{"formula": "a-ZrO₂ with a crystalline MoNbC₂ overlayer, with 4.5 O/nm² at the interface", "xc": "DFT-r2SCAN", "remark": "a learned potential made the glass", "vacuum work function of the separated metal slab [eV]": 5.281}
{"formula": "amorphous SiO2/largely crystalline HfO2 with an oxide layer of 50% In and 50% Na", "xc": "r2SCAN with HSE06's opening", "remark": "a learned potential made the glass", "calculated slab band-gap energy [eV]": 4.170}